Simulation summary

Cu2InGaO4 [P2/m] by MS0 (remark: doubtful) => hole mass (harmonic mean over directions) 1.127 m_e